Computed values

optB88-vdW on rev-vdW-DF2 geometries gives an ordered monolayer of the thiol C18H38S (R-SH → RS* + H*, R = octadecyl, H* on a surface anion) on clean rutile GeO2(110) slab (4.2 molecules per square nanometre, with 3 in the computational cell) (remark: not checked against measurements; sensitive to the slab's thickness; not every molecule is bonded to the surface; protons moved, so the layer isn't quite the equation's product) a reaction energy per molecule (from the uncoated surface and the gas, negative if favourable) of -3.18 eV. rev-vdW-DF2 predicts that an ordered monolayer of the aminosilane C10H17NSi (O-H* + R-SiMe2(NMe2) → O-SiMe2R* + HNMe2, R = phenyl) on α-quartz SiO2(10-10) with 7.6 vicinal silanols per nm² (2.55 molecules per square nanometre, with 2 in the computational cell) (remark: not checked against measurements) has a reaction energy per molecule (from the uncoated surface and the gas, negative if favourable) of -0.79 eV and a reaction energy per area (from the uncoated surface and the gas, negative if favourable) of -2.0 eV/nm². BEEF-vdW on rev-vdW-DF2 geometries gives an ordered monolayer of the thiol C12H26S (R-SH → RS* + ½ H2, R = dodecyl) on clean β-Mo2N (001) surface (3.69 molecules per square nanometre, with 2 in the computational cell) (remark: not checked against measurements; r2SCAN+rVV10's magnetism here may be an artefact; the uncoated surface has a lower, rebuilt form) a reaction energy per molecule (from the uncoated surface and the gas, negative if favourable) of -2.53 eV. rev-vdW-DF2 predicts that an ordered monolayer of the alkyne C14H26 (R-C≡CH → RCC* + ½ H2, R = dodecyl) on pristine Ni(111) (5.5 molecules per square nanometre, with 2 in the computational cell) (remark: not checked against measurements) has a reaction energy per molecule (from the uncoated surface and the gas, negative if favourable) of -2.76 eV, a reaction energy per area (from the uncoated surface and the gas, negative if favourable) of -15.1 eV/nm² and a work function of the uncoated surface of 5.37 eV. r2SCAN+rVV10 on rev-vdW-DF2 geometries predicts that an ordered monolayer of the thiol C8H18S (R-SH → RS* + ½ H2, R = octyl) on clean θ-TaN(0001) slab terminated in Ta (4.48 molecules per square nanometre, with 1 in the computational cell) (remark: not checked against measurements; the uncoated surface has a lower, rebuilt form) has a reaction energy per molecule (from the uncoated surface and the gas, negative if favourable) of -3.82 eV. BEEF-vdW on rev-vdW-DF2 geometries predicts that an ordered monolayer of the thiol C12H26S (R-SH → RS* + ½ H2, R = dodecyl) on pristine (100) face of ZrN (3.82 molecules per square nanometre, with 2 in the computational cell) (remark: not checked against measurements) has a reaction energy per molecule (from the uncoated surface and the gas, negative if favourable) of -2.38 eV and a work function of the uncoated surface of 2.70 eV. r2SCAN+rVV10 on rev-vdW-DF2 geometries predicts that an ordered monolayer of the thiol C7H8S (R-SH → RS* + H*, R = benzyl, H* on a surface anion) on bare (001)-oriented monoclinic HfO2 surface (2.53 molecules per square nanometre, with 2 in the computational cell) (remark: not checked against measurements; the surface may rebuild to a lower form; includes a rearrangement of the surface) has a reaction energy per molecule (from the uncoated surface and the gas, negative if favourable) of -2.27 eV. BEEF-vdW on rev-vdW-DF2 geometries predicts that an ordered monolayer of the thiol C11H24S (R-SH → RS* + ½ H2, R = undecyl) on pristine Rh(111) (4.6 molecules per square nanometre, with 2 in the computational cell) (remark: not checked against measurements) has a reaction energy per molecule (from the uncoated surface and the gas, negative if favourable) of -2.18 eV and a work function of the uncoated surface of 5.36 eV.